Formula; System; Theory; Remark; Stable charge with the Fermi level at the VBM of Si [e]; Stable charge with the Fermi level at the CBM of Si [e]
SiO2 on Si(001) (model 3); Si dangling bond (backed by three Si, a centre of the Pb family) with added S near the interface, 0.9 Å into the Si from interface 1; HISS; "one site in one model; shallow levels aren't counted; a lower structure may be missing; the passivant also bonds to other atoms; its rebonding leaves an atom further out short of a bond"; 1; 0.00